Simulation summary

Q: What does r2SCAN+rVV10 give for triclinic AuSbO$_2$ [P$\bar{1}$]?
A: The magnetic moment is 0.00 μB/atom.

Task: estimate the HSE06 result for orthorhombic Tl$_2$TiO$_5$ [Pnma].
Answer: formation energy -1.57 eV/atom